First-principles data

orthorhombic Cr4Ni (0 0 1) surface (space group Fmmm), t_film = 9.9 Å / LDA (remark: doubtful: it includes the strain energy of another functional's geometry) / surface energy σ 3.77 J/m2